Calculated properties

We ran DFT-r2SCAN on the (001) surface of Gd2TiO5 (space group Pnma) (ending in O over Gd) and found that its occupied surface-state energy relative to the VBM is 0.82 eV, its lowest empty surface level below the bottom of the conduction band is 0.23 eV and its azimuthally averaged tensile surface stress is 2.0 N/m.
We ran r2SCAN+U on the (110) face of pyrochlore Mn2In2O7 (terminated by half a layer of MnIn over 2 O) and found that its occupied surface-state energy relative to the VBM is 0.54 eV and its azimuthally averaged tensile surface stress is -0.8 N/m.
We ran DFT-r2SCAN on the (010) face of La2ScRhO6 (space group P2_1/c) (terminated by 2 O over La) and found that its occupied surface-state energy relative to the VBM is 0.11 eV, its lowest empty surface level below the bottom of the conduction band is 0.96 eV and its azimuthally averaged tensile surface stress is 0.4 N/m.
We ran r2SCAN+U on the (11-20) face of Cs2NaCrF6 (space group R-3m) (terminated by 2 F over Cs2NaCrF2) and found that its occupied surface-state energy relative to the VBM is 0.71 eV and its azimuthally averaged tensile surface stress is 0.0 N/m.
We ran r2SCAN+U on the (010) face of NiAu2F8 (space group P2_1/c) (terminated by F over AuF2 (out of AuF3), F (out of AuF3) and Ni) and found that its occupied surface-state energy relative to the VBM is 0.66 eV and its azimuthally averaged tensile surface stress is -0.2 N/m.
We ran DFT-r2SCAN on the (110) face of LiSbF4 (space group P2_13) (terminated by SbF over F) and found that its occupied surface-state energy relative to the VBM is 0.50 eV, its lowest empty surface level below the bottom of the conduction band is 0.15 eV and its azimuthally averaged tensile surface stress is 0.3 N/m.
We ran DFT-r2SCAN on the (110) surface of Zn2GaPN4 (space group I-4) (ending in half a plane of ZnGa over N) and found that its occupied surface-state energy relative to the VBM is 0.56 eV, its lowest empty surface level below the bottom of the conduction band is 0.93 eV and its azimuthally averaged tensile surface stress is 0.0 N/m.
When the (010) face of pyroxene CaZnGe2O6 (terminated by 2 O over Ca) is calculated with DFT-r2SCAN, the occupied surface-state energy relative to the VBM is 0.17 eV and the azimuthally averaged tensile surface stress is 1.3 N/m.
When the (101) face of Cs2CrO4 (space group Pnma) (terminated by 2 O over Cs) is calculated with DFT-r2SCAN, the occupied surface-state energy relative to the VBM is 0.62 eV, the lowest empty surface level below the bottom of the conduction band is 0.13 eV and the azimuthally averaged tensile surface stress is 0.1 N/m.
When the (11-1) surface of C2H4O6P2Sn2 (space group P21/c) (ending in Sn (out of SnC) over O, O, half a plane of O, P, HO, Sn, H, H2PO2, C (out of SnC) and C) is calculated with r2SCAN+rVV10, the occupied surface-state energy relative to the VBM is 0.24 eV, the lowest empty surface level below the bottom of the conduction band is 1.09 eV and the azimuthally averaged tensile surface stress is 0.3 N/m.
When the (010) surface of RbLiF2 (space group C2/c) (ending in 2 Rb over F) is calculated with DFT-r2SCAN, the occupied surface-state energy relative to the VBM is 0.20 eV and the azimuthally averaged tensile surface stress is 0.3 N/m.
We ran DFT-r2SCAN on the (10-11) face of PbSb2O6-type SrSb2O6 (space group P-31m) (terminated by O over O and Sb) and found that its occupied surface-state energy relative to the VBM is 0.77 eV and its azimuthally averaged tensile surface stress is 0.9 N/m.
We ran DFT-r2SCAN on the (011) surface of InGa3O6 (space group P-1) (ending in Ga over O) and found that its occupied surface-state energy relative to the VBM is 0.43 eV and its azimuthally averaged tensile surface stress is -2.6 N/m.
When the (10-10) face of LuCuO2 (space group P6_3/mmc) (terminated by CuO2 over 2 Lu) is calculated with DFT-r2SCAN, the occupied surface-state energy relative to the VBM is 0.32 eV, the lowest empty surface level below the bottom of the conduction band is 0.14 eV and the azimuthally averaged tensile surface stress is 0.4 N/m.
When the (10-14) surface of ScIn(BO3)2 (space group R-3) (ending in half a plane of O over half a plane of O and ScInB2O2) is calculated with DFT-r2SCAN, the occupied surface-state energy relative to the VBM is 0.54 eV, the lowest empty surface level below the bottom of the conduction band is 0.40 eV and the azimuthally averaged tensile surface stress is 1.6 N/m.
We ran DFT-r2SCAN on the (001) surface of YP3O9 (space group P21/m) (ending in YO over O and P) and found that its occupied surface-state energy relative to the VBM is 0.72 eV, its lowest empty surface level below the bottom of the conduction band is 1.19 eV and its azimuthally averaged tensile surface stress is -0.1 N/m.